{"compound": "C3Si", "space_group": "P-4m2", "method": "GGA-PBEsol", "elastic stiffness c33 [GPa]": 680.9, "elastic stiffness c44 [GPa]": 309.0, "Hill-averaged Poisson ratio": 0.150, "Vickers hardness H_V from an empirical formula [GPa]": 39.87, "polycrystalline longitudinal sound velocity [km/s]": 13.84, "aggregate shear-wave velocity V_S [km/s]": 8.879}
{"compound": "ordered In0.5Ga0.5P", "space_group": "P-4m2", "system": "in the unit cell of InGaAs2", "method": "r²SCAN", "elastic stiffness c33 [GPa]": 85.91, "elastic stiffness c44 [GPa]": 47.24, "Hill-averaged Poisson ratio": 0.163, "polycrystalline longitudinal sound velocity [km/s]": 4.915, "aggregate shear-wave velocity V_S [km/s]": 3.119, "θ_D from elastic constants [K]": 346.8}